Simulation summary

K3AgAu2As2 (C2/m, No. 12) by DFT-HSE06 => mean interatomic distance between gold and its 2 nearest neighbouring atoms 2.506 Å, mean interatomic distance between silver and its 2 nearest neighbouring atoms 2.555 Å
Cu2AgAuGa4O8 (C2/m, No. 12) by DFT-HSE06 => mean interatomic distance between gold and its 2 nearest neighbouring atoms 1.999 Å, mean interatomic distance between copper and its 2 nearest neighbouring atoms 1.917 Å